Calculated properties

[PBEsol] CdIn2 [Fm-3m], on the lattice of AuIn2: calculated E_g = 0.00 eV
[PBE] SnCdO2, nanosheet: average two-dimensional elastic modulus E_2D = 18.51 N/m
[PBE] Ta2LuY5O14 [#12]: calculated E_g = 3.48 eV
[MEAM (force field)] CoPd [#166], (0001)-plane biaxial strain: -0.75% (remark: not the ground state): total energy per atom referenced to zero strain = 1.491 meV/atom, average in-plane stress (tensile positive) = -2.469 GPa
[PBEsol] In2Sc2BN5 [#160]: volume per atom = 10.6 Å³/atom
[HSE06@PBE] AlGaAs2 [#8], (100)-plane biaxial strain: +1.6%: calculated minimum vertical band gap = 1.435 eV
[SCAN] TaHf2AlO8 [#82] (remark: doubtful): hole effective mass (harmonic mean over directions) = 2.003 m_e
[PBE] Hf9Mn4Fe [P63/mmc]: volume per atom = 17.8 Å³/atom
[GFN1-xTB (tight binding)] diamond-cubic germanium [#227]: Voigt–Reuss–Hill shear modulus = 33.61 GPa, VRH Young's modulus = 86.81 GPa, elastic stiffness constant C11 = 104.7 GPa, elastic stiffness constant C12 = 51.68 GPa, elastic stiffness constant C44 = 39.41 GPa, polycrystalline Poisson's ratio ν (Hill average) = 0.291; vs measured: shear modulus 55.7 GPa (isotropic average), Young's modulus 131.6 GPa (isotropic aggregate from single-crystal data), C11 129.8 GPa (single crystal, 298 K), C12 48.3 GPa (single crystal, 298 K, adiabatic), C44 68.16 GPa, Poisson's ratio 0.278 (close to -s12/s11, cube-axis value)
[PBEsol] CdLi2Si [#187]: average DOS within approximately ±0.2 eV of the Fermi level = 0.474 states/eV per atom, mean Fermi speed = 8.005 10⁵ m/s
[PBEsol] In2Sc3N5 [#166], uniaxial [0001] strain of -2%: volume per atom = 11.6 Å³/atom
[SevenNet-0 (machine-learned potential)] Cd2AsI [#156]: volume per atom = 36.3 Å³/atom